formula & space group & method & ΔH$_{f}$ [eV atom⁻¹] \\
\hline
LaAu$_{4}$ & I4/mmm & DFT (PBEsol) & -0.55 \\